compound & case & theory & remark & effective coordination number in cation layer 1 (counted from the polarization's positive face) & effective coordination number in cation layer 2 (counted from the polarization's positive face) & effective coordination number in cation layer 3 (counted from the polarization's positive face) & effective coordination number in cation layer 4 (counted from the polarization's positive face) & effective coordination number in cation layer 5 (counted from the polarization's positive face) & effective coordination number in cation layer 6 (counted from the polarization's positive face) \\
\hline
(0001)-cut slab of B4 (wurtzite, P63mc) ZnO with 6 cationic layers and vacuum on both sides & 2×2 cell, 1 O²⁻ added on the positive face and 1 O²⁻ removed from the negative face per 36 Å² cell & r²SCAN+rVV10 & not checked against measurements & 3.7 & 4.0 & 4.0 & 4.0 & 4.0 & 3.2 \\
freestanding (011)-oriented HfO$_2$ thin film 8 cation layers thick, cut from the ferroelectric orthorhombic Pca2_1 phase & without surface passivation, polar axis along [001] & r²SCAN+rVV10 & not checked against measurements; it may have no barrier to the lower form; only metastable & 5.3 & 6.7 & 6.3 & 6.3 & 6.6 & 6.8 \\